First-principles data

BiLaO₂I₂, 2D slab
functional: PBEsol
remark: doubtful
VBM depth below vacuum: 6.59 eV

sodium bismuth sulfide NaBiS₂ (space group R-3m), (11-20) face, 12.2 Å thick layer
functional: r²SCAN
VBM depth below vacuum: 4.96 eV

(100) Pb₄S₃Te surface (space group C2/m), 14.2 Å thick layer
functional: PBE
VBM depth below vacuum: 5.42 eV

In2GaAlN4 (space group Cm), (010) surface, 8.4 Å film
functional: HSE06@PBE
VBM depth below vacuum: 6.20 eV